Calculated properties

Calculations on Cl on O's site next to Sc on Zr's site in monoclinic ZrO2 (space group P21/c) (charge +1, spin 1/2, on the O site with 3 Zr at a mean 2.09 Å, about C1 symmetry, nucleus: Zr with 6 O at 2.03 to 2.28 Å and 1 Cl at 2.54 Å, 4.92 Å from the atom with the most spin) with r2SCAN on HSE06 geometries (remark: this charge is never the stable one; the isotropic part lacks core polarization; in a test radical the isotropic part was over 25% off the all-electron value) yield a ⁹¹Zr dipolar hyperfine term T (A∥ = a_iso + 2T) of -3.51 MHz.